We ran optB88-vdW//rev-vdW-DF2 on the surface reaction CHCO_ads → CHC_ads + O_ads on single-crystal Ir(100) (remark: not checked against measurements) and found that its energy of reaction with all species adsorbed separately is 0.01 eV.
We ran PBEsol on the band of the C-H stretch of CH2 bonded to C and N (the lower in wavenumber of 2 such; one mode per cell) at the reacting site after the step O-H* + SiMe3(NEt2) → O-SiMe2(NEt2)* + CH4 on alpha-cristobalite SiO$_{2}$ (101) surface carrying 4.9 × 10¹⁴ single silanols/cm² (computational cell 1.6 nm² in area) (remark: not checked against measurements; the product may have lower forms) and found that its out-of-plane IR intensity per cell is 8.4 km/mol.
When HCl-dosed m-WO$_{3}$(001), initially clean, at an uptake of 1.8 HCl nm⁻² (periodic surface cell, 1.08 nm² in area) is calculated with HSE06//r2SCAN+rVV10, the change in the vacuum level from the unmodified surface, with potentials aligned deep in the slab is 0.04 eV.
We ran TASK on r2SCAN+rVV10 geometries on ferroelectric orthorhombic (Pca2_1) Hf$_{0.5}$Zr$_{0.5}$O$_{2}$(111) sandwiched between short-circuited Ir(111) electrodes (6 cation planes thick, ordered alloy, fcc Ir strained to fit the film, abrupt single-domain model, polarization counted from cubic fluorite, with 1/2 F added for each outermost cation at its top interface, polarized away from the top interface) (remark: the same calculation in HSE06 missed its lab check) and found that its electron barrier height for polarization directed away from the interface is 2.80 eV, its Φ$_{n}$ (P pointing toward the interface) is 2.76 eV, its hole SBH at the interface on the tail side of the polarization vector is 2.51 eV and its hole Schottky barrier height with polarization pointing toward the interface is 2.55 eV.
When a substitutional niobium impurity at the zirconium site paired with a substitutional gallium impurity at the zirconium site in monoclinic zirconium(IV) oxide (P2$_{1}$/c, monoclinic) (charge -1, spin 1/2, about C1 symmetry, nucleus: O with 1 Nb at 2.13 Å and 3 Zr at 2.16 to 2.28 Å, 2.13 Å from the atom with the most spin) is calculated with HSE06, the a$_{iso}$(¹⁷O) is 0.93 MHz, the anisotropic part b of the ¹⁷O hyperfine interaction (A∥ = a$_{iso}$ + 2b) is -2.70 MHz, the electric quadrupole interaction constant eQV_zz/h of O-17 is 1.13 MHz, the quadrupolar asymmetry parameter η$_{Q}$ is 0.82, the spin-up minus spin-down electron count in the atom's Voronoi cell is 0.024 electrons and the integrated p spin density inside the atomic PAW sphere is 0.002 electrons.
We ran r²SCAN on an O atom (bonded to 4 Zn; 3.83 Å from the defect) at interstitial H (charge -1; as H on metal; nearest metals Zn at 1.6 Å, Zn at 1.7 Å, Zn at 3.1 Å, Zn at 3.5 Å and Ga at 3.5 Å) in a-Ga-Zn-O (cation ratio Ga:Zn = 1:5) (remark: such values missed their lab check; a learned potential made the glass; usually not the lowest form at this charge; includes a lasting rearrangement of the glass; the sign means little, as η is near 1) and found that its ¹⁷O quadrupole coupling C_Q (eQV_zz/h) is -2.45 MHz and its η$_{Q}$ is 0.95.
When the reaction RhCp(CO)2(g) + 29/4 O2(g) → Rh(s) + 7 CO2(g) + 5/2 H2O(g) is calculated with rev-vdW-DF2 (remark: this method missed its lab check, putting depositions too far uphill), the ΔE$_{el}$ for the reaction is -31.44 eV, the thermodynamic driving force as ΔG of reaction at 200 °C, each gas at 1 bar is -31.64 eV, the thermodynamic driving force as ΔG of reaction at 300 °C, each gas at 1 bar is -31.73 eV and the thermodynamic driving force as ΔG of reaction at 400 °C, each gas at 1 bar is -31.83 eV.
When an O atom (bonded to 3 In and 1 Ga; 3.56 Å from the defect) at an O vacancy (charge 0; the missing O was bonded to 2 Ga and 1 Zn; nearest metals Ga at 1.5 Å, Zn at 1.8 Å, In at 2.5 Å, Ga at 3.0 Å and Zn at 3.2 Å) in amorphous In-Ga-Zn oxide (In:Ga:Zn = 2:3:1) is calculated with HSE06 on r2SCAN geometries (remark: such values missed their lab check; a learned potential made the glass; the sign means little, as η is near 1), the ¹⁷O quadrupole coupling C_Q (eQV_zz/h) is -2.88 MHz.
We ran ωB97M-V/SMD//B3LYP-D4 on the acetic acid attack in water that cleaves the Al–N bond of an Al(OH)$_{2}$(H$_{2}$O)-NHAl(OH)$_{2}$(H$_{2}$O) cluster used to model AlN (3 extra explicit H2O, [etchant] = 1 M, incoming ligand coordinates to the metal first) (remark: this method missed its lab check; no saddle was found, so a constrained structure stands in for it; includes the metal's uptake of water; the metal may hold too few waters; forms with a further bridge, which can be much lower, were left out) and found that its electronic energy of the second transition state (Al–N bond breaking) with respect to the isolated reactants is -55.6 kJ mol⁻¹.
When wurtzite Al$_{0.67}$Sc$_{0.33}$N with 4.17% Ca and 4.17% Hf on the cation sublattice (stress-free, Al$_{28}$Sc$_{16}$Hf$_{2}$Ca$_{2}$N$_{48}$ SQS supercell, one configuration, monodomain) is calculated with r2SCAN+rVV10 (remark: this method missed its lab check), the piezoelectric charge coefficient (d33) is 28.2 pm/V, the piezoelectric charge coefficient (d31) is -10.4 pm/V, the piezoelectric charge coefficient (d15) is -2.7 pm/V and the thin-film piezoelectric coefficient d33,f along c, substrate-clamped is 13.60 pm/V.
When the Si_2Ge≡Ge• dangling bond with added F, near the SiO$_{2}$/relaxed Si$_{0.5}$Ge$_{0.5}$(001) interface (d$_{int}$ = 0.9 Å (in Si$_{0.5}$Ge$_{0.5}$, from interface #1)) is calculated with r²SCAN (remark: one site in one model; the site was built around H, so may be tight; a lower structure may be missing; not checked against measurements), the energy released on binding a free F atom, with the defect in charge state 0 both before and after is 5.02 eV, the F binding energy E$_{b}$ (free-atom reference, E$_{F}$ at the Si$_{0.5}$Ge$_{0.5}$ VBM, positive = bound) is 5.02 eV, the F removal energy referenced to the free atom at E$_{F}$ = (E$_{c}$ + E$_{v}$)/2 of Si$_{0.5}$Ge$_{0.5}$ (positive if bound) is 4.81 eV and the F binding energy E$_{b}$ (free-atom reference, positive if bound, E$_{F}$ at the Si$_{0.5}$Ge$_{0.5}$ CBM) is 4.51 eV.
We ran rev-vdW-DF2 on an antiparallel bilayer of boron phosphide sliding from Ab Ba to Ab Cb stacking (stacking listed bottom to top, anions in uppercase) (remark: not checked against measurements; this method probably binds layers somewhat too strongly) and found that its interlayer binding energy (in Ab Cb stacking) is 20.29 meV/Å².